{"formula": "crystalline NbAlC₂ on top of hafnium silicate, interfacial oxygen 7 nm⁻²", "xc": "r2SCAN with HSE06 band edges", "remark": "a learned potential made the glass; doubtful", "p-type barrier height [eV]": 4.308}
{"formula": "Os3Lu on amorphous HfO2", "xc": "r2SCAN with HSE06 band edges", "remark": "a learned potential made the glass; doubtful", "p-type barrier height [eV]": 4.103}
{"formula": "largely disordered La₃Lu on top of zirconia", "xc": "r2SCAN with HSE06 band edges", "remark": "a learned potential made the glass; doubtful", "p-type barrier height [eV]": 4.338}
{"formula": "largely disordered CrHf on top of hafnium silicate, interfacial oxygen 4.5 nm⁻²", "xc": "r2SCAN with HSE06 band edges", "remark": "a learned potential made the glass; doubtful", "p-type barrier height [eV]": 4.642}
{"formula": "crystalline NbVN₂ on top of zirconia, interfacial oxygen 4.5 nm⁻²", "xc": "r2SCAN with HSE06 band edges", "remark": "a learned potential made the glass; doubtful", "p-type barrier height [eV]": 3.243}
{"formula": "Hf₃Mg on top of zirconia", "xc": "r2SCAN with HSE06 band edges", "remark": "a learned potential made the glass; doubtful", "p-type barrier height [eV]": 4.282}
{"formula": "crystalline IrRu on amorphous Al2O3", "xc": "r2SCAN with HSE06 band edges", "remark": "a learned potential made the glass; doubtful", "p-type barrier height [eV]": 3.586}
{"formula": "amorphous B0.9Sc0.1O1.29N0.14 on 4H-SiC", "xc": "r2SCAN with hybrid band edges", "remark": "a learned potential made the glass", "valence band offset (VBO, barrier for holes) [eV]": 2.211}
{"formula": "gallium nitride covered by Ta₀.₉Sm₀.₁O₂.₄", "xc": "r2SCAN with hybrid band edges", "remark": "a learned potential made the glass; 4f levels left out", "valence band offset (VBO, barrier for holes) [eV]": 1.295}
{"formula": "4H-SiC covered by Y₀.₇Sr₀.₃O₁.₃₅", "xc": "r2SCAN with hybrid band edges", "remark": "a learned potential made the glass", "valence band offset (VBO, barrier for holes) [eV]": 2.25}
{"formula": "Cd₃Be on top of hafnium oxide", "xc": "r2SCAN with HSE06 band edges", "remark": "a learned potential made the glass; doubtful", "p-type barrier height [eV]": 4.188}
{"formula": "hexagonal chromium aluminum carbide (0001)/orthorhombic bismuth trifluoride (100)", "xc": "r2SCAN+rVV10 with HSE06 band edges", "remark": "this method failed a lab check: a barrier's change between two metals on one substrate", "p-type barrier height [eV]": 4.11}
{"formula": "largely disordered ScTc on top of zirconia, interfacial oxygen 7 nm⁻²", "xc": "r2SCAN with HSE06 band edges", "remark": "a learned potential made the glass; doubtful", "p-type barrier height [eV]": 4.308}
{"formula": "largely disordered PdZr on top of zirconia, interfacial oxygen 7 nm⁻²", "xc": "r2SCAN with HSE06 band edges", "remark": "a learned potential made the glass; doubtful", "p-type barrier height [eV]": 4.172}
{"formula": "crystalline Ta₃ZrN₄ on top of zirconia, interfacial oxygen 4.5 nm⁻²", "xc": "r2SCAN with HSE06 band edges", "remark": "a learned potential made the glass; doubtful", "p-type barrier height [eV]": 3.56}
{"formula": "largely disordered lanthanum on top of alumina, interfacial oxygen 7 nm⁻²", "xc": "r2SCAN with HSE06 band edges", "remark": "a learned potential made the glass; doubtful", "p-type barrier height [eV]": 5.328}
{"formula": "gallium nitride covered by Sc₀.₇La₀.₃O₁.₅", "xc": "r2SCAN with hybrid band edges", "remark": "a learned potential made the glass", "valence band offset (VBO, barrier for holes) [eV]": 0.877}
{"formula": "crystalline Mo₃Tc on top of zirconia, interfacial oxygen 2 nm⁻²", "xc": "r2SCAN with HSE06 band edges", "remark": "a learned potential made the glass; doubtful", "p-type barrier height [eV]": 3.749}
{"formula": "crystalline titanium carbide on top of hafnium silicate, interfacial oxygen 7 nm⁻²", "xc": "r2SCAN with HSE06 band edges", "remark": "a learned potential made the glass; doubtful", "p-type barrier height [eV]": 4.559}
{"formula": "gallium nitride covered by lanthanum niobate", "xc": "r2SCAN with hybrid band edges", "remark": "a learned potential made the glass", "valence band offset (VBO, barrier for holes) [eV]": 0.869}
{"formula": "crystalline Ta₃HfN₄ on top of hafnium oxide, interfacial oxygen 4.5 nm⁻²", "xc": "r2SCAN with HSE06 band edges", "remark": "a learned potential made the glass; doubtful", "p-type barrier height [eV]": 3.639}
{"formula": "Pm-3m AuZn(110) on R3c BiAlO3(11-20)", "xc": "r2SCAN+rVV10 with HSE06 band edges", "remark": "this method failed a lab check: a barrier's change between two metals on one substrate", "p-type barrier height [eV]": 2.74}
{"formula": "largely disordered NiSr on top of hafnium oxide", "xc": "r2SCAN with HSE06 band edges", "remark": "a learned potential made the glass; doubtful", "p-type barrier height [eV]": 4.625}
{"formula": "zirconium silicon telluride–single-layer bismuth selenide interface", "xc": "r2SCAN+rVV10 with HSE06 band edges", "remark": "this method failed a lab check: a barrier's change between two contacts, against spectra", "p-type barrier height [eV]": 1.304}
{"formula": "Ru₃Os on top of hafnium oxide", "xc": "r2SCAN with HSE06 band edges", "remark": "a learned potential made the glass; doubtful", "p-type barrier height [eV]": 3.43}
{"formula": "OsPt on amorphous HfO2", "xc": "r2SCAN with HSE06 band edges", "remark": "a learned potential made the glass; doubtful", "p-type barrier height [eV]": 3.021}
{"formula": "crystalline Ti₃Re on top of alumina, interfacial oxygen 7 nm⁻²", "xc": "r2SCAN with HSE06 band edges", "remark": "a learned potential made the glass; doubtful", "p-type barrier height [eV]": 4.686}
{"formula": "crystalline MoTa on top of zirconia, interfacial oxygen 7 nm⁻²", "xc": "r2SCAN with HSE06 band edges", "remark": "a learned potential made the glass; doubtful", "p-type barrier height [eV]": 3.649}
{"formula": "osmium on top of silica", "xc": "r2SCAN with HSE06 band edges", "remark": "a learned potential made the glass; doubtful", "p-type barrier height [eV]": 4.60}
{"formula": "gallium nitride covered by Hf₀.₇Ga₀.₃O₁.₅₉N₀.₁₈", "xc": "r2SCAN with hybrid band edges", "remark": "a learned potential made the glass", "valence band offset (VBO, barrier for holes) [eV]": 0.417}
{"formula": "Pb₃Ir on top of zirconia", "xc": "r2SCAN with HSE06 band edges", "remark": "a learned potential made the glass; doubtful", "p-type barrier height [eV]": 3.775}
{"formula": "Ir₃Ru on top of silica", "xc": "r2SCAN with HSE06 band edges", "remark": "a learned potential made the glass; doubtful", "p-type barrier height [eV]": 4.584}